{"compound": "triclinic Zn3PtW4O16", "space_group": "P-1, triclinic", "method": "r²SCAN+U", "net magnetization [μ_B/atom]": 0.00}
{"compound": "K2Zn6O7", "space_group": "P42/mnm", "method": "r²SCAN+rVV10", "net magnetization [μ_B/atom]": 0.00}
{"compound": "cubic Ca4Re25", "space_group": "I-43m, cubic", "method": "r²SCAN", "G [GPa]": 103, "Young's modulus [GPa]": 274}
{"compound": "triclinic Sc7O6N2(001) surface", "space_group": "P-1, triclinic", "method": "r²SCAN", "γ_surf [J/m^2]": 1.46}
{"compound": "rhombohedral BaThAs2", "space_group": "R-3m, rhombohedral", "method": "HSE", "heat of formation [eV per atom]": -1.53}
{"compound": "tetragonal CuNiTe", "space_group": "P4/nmm, tetragonal", "method": "r²SCAN", "G [GPa]": 36, "Young's modulus [GPa]": 98}
{"compound": "monoclinic TaS2Br2", "space_group": "C2/m, monoclinic", "system": "H interstitial defect (H(i))", "method": "r²SCAN+rVV10, against HSE06's band edges", "depth of the donor charge transition level from the CBM [eV]": 2.26, "energy of the defect's acceptor level (E_VBM = 0) [eV]": 0.98, "deepest defect level measured from the nearest band edge [eV]": 0.98, "formation energy of interstitial H⁺ with the Fermi level at the valence band maximum [eV]": 1.43}
{"compound": "orthorhombic CuHgAlTe3", "space_group": "C222, orthorhombic", "method": "HSE", "calculated minimum vertical gap between the valence and conduction bands [eV]": 1.22, "calculated E_gap with SO coupling [eV]": 0.99}
{"compound": "monoclinic Ni4Cu2Be3Si3", "space_group": "P21, monoclinic", "method": "r²SCAN", "bulk modulus B [GPa]": 187}
{"compound": "monoclinic Sr3LuScO6", "space_group": "C2, monoclinic", "method": "HSE", "calculated E_gap [eV]": 5.20}
{"compound": "Cd2Ti4N3", "space_group": "P-6m2", "system": "face: (1 0 6)", "method": "r²SCAN", "weighted surface energy γ̄ (Wulff shape) [J/m^2]": 1.11, "Wulff area ratio A_{hkl}/A_total for the dominant form [%]": 54, "flatness of the equilibrium crystal habit": 2.25, "elongation of the crystal's equilibrium form": 1, "Wulff shape sphericity Ψ": 0.78, "formation energy E_f of 5 nm NPs [eV per atom]": -1.230}
{"compound": "tetragonal LiBa2YH4O2(213) surface", "space_group": "I4/mmm, tetragonal", "method": "r²SCAN", "remark": "perhaps lowered by a distortion", "γ_surf [J/m^2]": 0.48}
{"compound": "orthorhombic LaGdO3", "space_group": "Pnma, orthorhombic", "method": "r²SCAN", "G [GPa]": 58, "Young's modulus [GPa]": 153}
{"compound": "cubic MgWOsZn(110) surface", "space_group": "F-43m, cubic", "method": "r²SCAN", "work function [eV]": 4.45}
{"compound": "monoclinic YCu2O4", "space_group": "C2/c, monoclinic", "method": "r²SCAN+U+rVV10", "bulk modulus B [GPa]": 178}
{"compound": "monoclinic ordered In0.25Ga0.75N", "space_group": "Cm, monoclinic", "method": "r²SCAN+rVV10", "G [GPa]": 91, "Young's modulus [GPa]": 234}
{"compound": "orthorhombic ZnBe2S3", "space_group": "Cmc21, orthorhombic", "method": "r²SCAN", "bulk modulus B [GPa]": 90}
{"compound": "monoclinic TmV31C31H", "space_group": "C2/m, monoclinic", "method": "r²SCAN", "average volume per atom [Å³/atom]": 9.1}
{"compound": "tetragonal Mo3Ga2", "space_group": "P4/mbm, tetragonal", "method": "r²SCAN", "average volume per atom [Å³/atom]": 15.1}
{"compound": "cubic MgSc2O4", "space_group": "Fd-3m, cubic", "method": "r²SCAN+rVV10", "calculated E_gap [eV]": 4.44}
{"compound": "Al2VTe4", "space_group": "R-3m", "method": "r²SCAN+rVV10", "theoretical density [g/cm3]": 4.91, "energy relative to competing phases [meV per atom]": 1, "atomisation energy per atom [eV per atom]": 3.76}
{"compound": "orthorhombic Rb2CuTaTe2Se2", "space_group": "Fdd2, orthorhombic", "method": "r²SCAN+rVV10", "heat of formation [eV per atom]": -0.92}
{"compound": "Pb16HgZr15O48", "space_group": "P1", "method": "a calculation of effective masses (r²SCAN on HSE06's structure, without spin-orbit coupling)", "mh* along the lightest direction [m₀]": 0.70, "maximum eigenvalue of the hole effective-mass tensor [m₀]": 1.56, "hole density-of-states effective mass [m₀]": 1.21, "vertical energy spacing from the valence band edge to the next band below [eV]": 0.06, "minimum energy spacing between the highest and second-highest valence bands near the band edge [eV]": 0.01, "energy separation between the VBM and the opposite-spin valence band edge [eV]": 0.00}
{"compound": "MgZnBe2O4", "space_group": "Pc", "method": "r²SCAN", "average volume per atom [Å³/atom]": 9.0}